DFT results

We ran LAK with a full core hole on r2SCAN geometries on an O atom (neighbours Ga at 1.85 Å (which has 4 O), In at 2.07 Å (4 O), In at 2.16 Å (5 O); 2.84 Å from the defect) at an O vacancy (charge +2; the missing O was bonded to 1 In, 1 Ga and 1 Zn; nearest metals Ga at 1.8 Å, Zn at 1.8 Å, In at 2.2 Å, Zn at 2.8 Å and Zn at 3.3 Å) in a-InGaZnO4 at a low density of 5.53 g/cm³ (1 eV broadening, energy scale calibrated to ZnO's measured peak) (remark: not checked against measurements; a learned potential made the glass) and found that its maximum cross-section σ_max of the 1st of 4 O K-edge absorption peaks is 0.83 Mb, its peak absorption cross section at the oxygen K edge (2nd peak out of 4) is 0.83 Mb, its O K-edge XAS peak height (absolute cross section, 3rd of 4 peaks) is 0.50 Mb and its oxygen K-edge X-ray absorption cross section at peak 4 of 4 is 0.43 Mb.

We ran r2SCAN with half a core hole on an O atom (neighbours In at 2.08 Å (which has 6 O), In at 2.12 Å (5 O), In at 2.13 Å (5 O)) in amorphous In-Ga-Zn oxide (In:Ga:Zn = 4:1:1) (defect-free, quenched sample 3, 1 eV broadening, energy scale calibrated to ZnO's measured peak) (remark: not checked against measurements; a learned potential made the glass) and found that its maximum cross-section σ_max of the 1st of 3 O K-edge absorption peaks is 0.98 Mb, its peak absorption cross section at the oxygen K edge (2nd peak out of 3) is 0.80 Mb and its O K-edge XAS peak height (absolute cross section, 3rd of 3 peaks) is 0.49 Mb.

When an O atom (neighbours Zn at 1.89 Å (which has 4 O), Zn at 1.90 Å (4 O), Zn at 1.93 Å (4 O)) in amorphous indium-zinc oxide (1:3 In:Zn) (defect-free, quenched sample 3, 1 eV broadening, energy scale calibrated to ZnO's measured peak) is calculated with r2SCAN with a full core hole (remark: not checked against measurements; a learned potential made the glass), the maximum cross-section σ_max of the 1st of 4 O K-edge absorption peaks is 0.94 Mb, the peak absorption cross section at the oxygen K edge (2nd peak out of 4) is 0.94 Mb, the O K-edge XAS peak height (absolute cross section, 3rd of 4 peaks) is 0.45 Mb and the oxygen K-edge X-ray absorption cross section at peak 4 of 4 is 0.42 Mb.

We ran LAK with a full core hole on r2SCAN geometries on an O atom (of a hydroxyl; neighbours Ga at 1.91 Å (which has 4 O), Zn at 1.92 Å (4 O); H at 0.988 Å; 0.99 Å from the defect) at interstitial H (charge +1; as a hydroxyl; nearest metals Zn at 2.2 Å, Ga at 2.5 Å, Ga at 2.8 Å, Zn at 2.8 Å and In at 3.0 Å) in amorphous In-Ga-Zn oxide (In:Ga:Zn = 3:1:2) (1 eV broadening, energy scale calibrated to ZnO's measured peak) (remark: not checked against measurements; a learned potential made the glass) and found that its peak photoabsorption cross section in the single-peaked O K-edge spectrum is 1.48 Mb.

We ran r2SCAN with half a core hole on an O atom (neighbours Ga at 1.84 Å (which has 4 O), Ga at 1.85 Å (4 O), In at 2.10 Å (6 O)) in amorphous In-Ga oxide (In:Ga = 1:1) (defect-free, quenched sample 4, 1 eV broadening, energy scale calibrated to ZnO's measured peak) (remark: not checked against measurements; a learned potential made the glass) and found that its maximum cross-section σ_max of the 1st of 4 O K-edge absorption peaks is 1.09 Mb, its peak absorption cross section at the oxygen K edge (2nd peak out of 4) is 1.26 Mb, its O K-edge XAS peak height (absolute cross section, 3rd of 4 peaks) is 0.48 Mb and its oxygen K-edge X-ray absorption cross section at peak 4 of 4 is 0.48 Mb.

When an O atom (neighbours Ga at 1.80 Å (which has 4 O), In at 2.15 Å (6 O), In at 2.19 Å (6 O)) in amorphous In-Ga-Zn oxide (In:Ga:Zn = 5:1:3) (defect-free, quenched sample 1, 1 eV broadening, energy scale calibrated to ZnO's measured peak) is calculated with r2SCAN with a full core hole (remark: not checked against measurements; a learned potential made the glass), the maximum cross-section σ_max of the 1st of 2 O K-edge absorption peaks is 1.32 Mb and the peak absorption cross section at the oxygen K edge (2nd peak out of 2) is 0.73 Mb.

We ran r2SCAN with half a core hole on an O atom (neighbours Zn at 1.96 Å (which has 5 O), Zn at 2.05 Å (5 O), Zn at 2.05 Å (5 O), In at 2.11 Å (6 O)) in amorphous 1:3:2 indium-gallium-zinc oxide (defect-free, quenched sample 3, 1 eV broadening, energy scale calibrated to ZnO's measured peak) (remark: not checked against measurements; a learned potential made the glass) and found that its maximum cross-section σ_max of the 1st of 3 O K-edge absorption peaks is 1.18 Mb, its peak absorption cross section at the oxygen K edge (2nd peak out of 3) is 0.66 Mb and its O K-edge XAS peak height (absolute cross section, 3rd of 3 peaks) is 0.94 Mb.

We ran r2SCAN with half a core hole on an O atom (neighbours In at 2.15 Å (which has 5 O), In at 2.16 Å (5 O), In at 2.30 Å (6 O), In at 2.33 Å (6 O); 1.95 Å from the defect) at an O vacancy (charge +2; the missing O was bonded to 4 In; nearest metals In at 2.0 Å, In at 2.2 Å, In at 2.3 Å, In at 3.0 Å and Ga at 3.2 Å) in amorphous indium-gallium oxide (3:1 In:Ga) (1 eV broadening, energy scale calibrated to ZnO's measured peak) (remark: not checked against measurements; a learned potential made the glass) and found that its maximum cross-section σ_max of the 1st of 3 O K-edge absorption peaks is 1.37 Mb, its peak absorption cross section at the oxygen K edge (2nd peak out of 3) is 0.93 Mb and its O K-edge XAS peak height (absolute cross section, 3rd of 3 peaks) is 0.46 Mb.